Simulation summary

CrKLiO4 (I-4) by PBEsol+U => computed smallest direct gap 3.448 eV
(010) LuO4Y surface (Cm), 5.4 Å film by r2SCAN => computed smallest direct gap 2.765 eV
Sr2SbBr, (001) film, about 10 Å thick ({100} on the underlying cubic axes) by GW (G0W0@r2SCAN) => computed smallest direct gap 2.572 eV
W3Mo2S10 (Cm) by HSE06+D3(BJ) => computed smallest direct gap 2.176 eV